Task: estimate the GGA-PBEsol result for Ag3CuS2 in Ibam.
Answer: E_form -0.03 eV/atom

Q: What does DFT-LDA give for WMoO4 in Cm (at 4 GPa)?
A: The orientationally averaged effective hole mass (harmonic average) is 0.407 m₀.

Q: What does r2SCAN+rVV10 give for In₂B₃N₃As₂ in R3m, #160 (remark: doubtful)?
A: The D(E) averaged from about 0.2 eV below to about 0.2 eV above E_F is 0.139 states/eV per atom.

Task: estimate the MACE-MPA-0 (machine-learned potential) result for SiGe in R3̄m, #166 (keeping the SiSn lattice).
Answer: shear modulus (VRH average) 26.55 GPa, isotropic Young's modulus in the Voigt–Reuss–Hill (VRH) scheme 57.74 GPa, elastic modulus C11 78.32 GPa, elastic modulus C12 11.47 GPa, elastic modulus C13 -0.63 GPa and elastic modulus C33 44.45 GPa

Task: estimate the GGA-PBEsol result for wurtzite BN (-0.8% equibiaxial strain in (101̄0)).
Answer: lowest optical phonon frequency at Γ (imaginary shown as negative) 468.4 cm-1 and relative permittivity ε_r (electronic contribution, averaged over directions) 4.628
Experimentally, unstrained BN (phase not stated) has an electronic permittivity of 4.5 (optical dielectric constant).

Task: estimate the optB86b-vdW result for PtCoNiSi₆ in P3m1, #156 (P = 4.5 GPa).
Answer: volume 13.7 Å^3/atom

Task: estimate the GGA-PBEsol result for Hf₂ZrTiO₈ in Pmm2, #25 (-1% equibiaxial strain in (001)).
Answer: effective mass of electrons 1.24 m₀

Q: What does DFT-LDA give for K2ClI in R-3m?
A: The volume is 33.6 Å^3/atom.